Computed values

Within binary-encounter-Bethe (BEB) theory on G0W0 levels//ωB97X-D3(BJ), gaseous Hf(MeCp)(NMe2)2 (name: bis(dimethylamido)(methylcyclopentadienyl)hafnium) (remark: not checked against measurements) is found to have a maximum total ionisation cross section by electron impact of 39.0 Å² and an electron energy at which the ionization cross section peaks of 70 eV.

Within binary-encounter-Bethe (BEB) theory on G0W0 levels//ωB97X-D3(BJ), gaseous RhF(OH) (name: fluoro(hydroxo)rhodium) (remark: not checked against measurements) is found to have a maximum total ionisation cross section by electron impact of 9.08 Å² and an electron energy at which the ionization cross section peaks of 92 eV.

Within binary-encounter-Bethe (BEB) theory on G0W0 levels//ωB97X-D3(BJ), gaseous Te(OMe)2 (name: dimethoxotellurium) (remark: this method missed its lab check) is found to have a maximum total ionisation cross section by electron impact of 14.7 Å².

Within binary-encounter-Bethe (BEB) theory on G0W0 levels//ωB97X-D3(BJ), gaseous ZrBr2 (name: zirconium dibromide) (remark: not checked against measurements) is found to have a maximum total ionisation cross section by electron impact of 14.3 Å² and an electron energy at which the ionization cross section peaks of 58 eV.

gaseous CoCp(CNMe) (name: (cyclopentadienyl)(methyl isocyanide)cobalt) was studied in binary-encounter-Bethe (BEB) theory on G0W0 levels//ωB97X-D3(BJ) (remark: not checked against measurements), where its maximum total ionisation cross section by electron impact equals 24.2 Å² and its electron energy at which the ionization cross section peaks equals 80 eV.

gaseous GaMe(SH) (name: methyl(sulfanyl)gallium) was studied in binary-encounter-Bethe (BEB) theory on Hartree-Fock orbitals with an ωB97M-V threshold (remark: this method missed its lab check), where its maximum total ionisation cross section by electron impact equals 10.3 Å².

Within binary-encounter-Bethe (BEB) theory on G0W0 levels//ωB97X-D3(BJ), gaseous RhCp(CO)(py) (name: carbonyl(cyclopentadienyl)(pyridine)rhodium) (remark: not checked against measurements) is found to have a maximum total ionisation cross section by electron impact of 37.5 Å² and an electron energy at which the ionization cross section peaks of 74 eV.

Within binary-encounter-Bethe (BEB) theory on Hartree-Fock orbitals with an ωB97M-V threshold, gaseous AlCl2 (name: aluminium dichloride) (remark: this method missed its lab check) is found to have a maximum total ionisation cross section by electron impact of 9.18 Å².

gaseous S(NHMe)(NEtMe) (name: (ethylmethylamido)(methylamido)sulfur) was studied in binary-encounter-Bethe (BEB) theory on Hartree-Fock orbitals with an ωB97M-V threshold (remark: this method missed its lab check), where its maximum total ionisation cross section by electron impact equals 18.7 Å².

gaseous SnOI (name: iodooxotin) was studied in binary-encounter-Bethe (BEB) theory on G0W0 levels//ωB97X-D3(BJ) (remark: this method missed its lab check), where its maximum total ionisation cross section by electron impact equals 11.1 Å².

gaseous BBr3(OMe2) (name: tribromo(dimethyl ether)boron) was studied in binary-encounter-Bethe (BEB) theory on G0W0 levels//ωB97X-D3(BJ) (remark: this method missed its lab check), where its maximum total ionisation cross section by electron impact equals 22.9 Å².

gaseous MgCp(NHtBu) (name: (tert-butylamido)(cyclopentadienyl)magnesium) was studied in binary-encounter-Bethe (BEB) theory on G0W0 levels//ωB97X-D3(BJ) (remark: this method missed its lab check), where its maximum total ionisation cross section by electron impact equals 29.6 Å².